We ran LDA on C7H8O2Te (space group P-1) and found that its calculated band gap is 2.02 eV.
We ran r2SCANh on Ca₃SbBrCl₂ (space group P4/mmm) and found that its calculated band gap is 2.60 eV.
When MnNi₂Mg₃ intermetallic (space group P4/mmm) is calculated with HSE06 (remark: not the ground state; doubtful: it relaxed to a cell whose proportions differ from the given one's by over 8%), the calculated band gap is 0.00 eV.
When Mn₂CoSn intermetallic (space group F4̄3m) is calculated with OFR2, the calculated band gap is 0.00 eV.
We ran DD-r2SCANH on ordered AlAs₀.₈Sb₀.₂ (space group I4̄) and found that its calculated band gap is 2.12 eV.
We ran HSE06+D3(BJ) on C12H14Ru (space group P212121) (at 1.5 GPa) and found that its calculated band gap is 4.14 eV.
When aluminum gallium selenide (AlGaSe₃) (space group Pmm2) is calculated with HSE06, the calculated band gap is 1.87 eV.
We ran HSE12s on Fe7Ni (space group P2/m) and found that its calculated band gap is 0.00 eV.
We ran AM05 on NbCo₂Ag intermetallic (space group Fm3̄m) and found that its calculated band gap is 0.00 eV.
When ScPdGa intermetallic (space group P6₃/mmc) is calculated with WC+SOC, the calculated band gap is 0.00 eV.
We ran HSE06 on BaSrLaBiO6 (space group Cm) (on the lattice of BaSrLaTaO6) and found that its calculated band gap is 3.78 eV.
We ran r2SCAN on Nb₂Ni₂Zn₃ intermetallic (space group C2/m) (-2% [010] uniaxial strain) and found that its calculated band gap is 0.00 eV.